Simulation summary

Crystal	Space group	Theory	Result
C8H2Ag5N5O9	P-1	r2SCAN+rVV10	mean Bader charge (H) 0.15 e
Na3CoO2	P42/mnm	r²SCAN	mean Bader charge (Na) 0.84 e; mean Bader charge (Co) 0.25 e; mean Bader charge (O) -1.39 e
Mg2B	R-3m, rhombohedral	r²SCAN	mean Bader charge (Mg) 0.55 e
Ce2NHCl2	Ibam	r²SCAN	mean Bader charge (Ce) 1.92 e; mean Bader charge (N) -1.60 e; mean Bader charge (H) -0.65 e; mean Bader charge (Cl) -0.79 e